DFT results

Formula  Symmetry  System  Method  Mean density of states in a window of roughly ±0.2 eV centred on EF [states/eV per atom]  ΔE vs. the undeformed cell [meV per atom]  Shearing stress (τ) [GPa]
SiPd2  I4/mmm, No. 139  shear strain of +3.38% between the [100] and [001] directions  r2SCAN meta-GGA  0.333  3.220  2.190